Calculated properties

| formula | case | functional | remark | result |
|---|---|---|---|---|
| bare anatase TiO2(101) | surface O atom (bonded to 2 Ti, and to Mo of the adsorbate; 0.2 Å above the adsorbate-free surface's top heavy atom) beside the adsorbed product of the step MoO2Cl2 → MoO2Cl* + Cl*, coverage 0.86 per nm² | r2SCAN+rVV10 | the product may have lower forms | shortest bond length O-Ti 2.08 Å; longest bond length O-Ti 2.24 Å; bond length O-Mo (to the adsorbate) 1.82 Å |
| TiN(111) covered by 2/3 ML O + 1/3 ML OH, both on the N sites that continue the bulk lattice | surface O atom (bonded to 3 Ti; 0.1 Å below the adsorbate-free surface's top heavy atom) beside the adsorbed product of the step O-H* + MoO2Cl2 → O-MoO2Cl* + HCl, surface coverage 1.08 nm⁻² | r2SCAN+rVV10 | an idealized termination; the product may have lower forms | shortest bond length O-Ti 1.95 Å; longest bond length O-Ti 1.98 Å |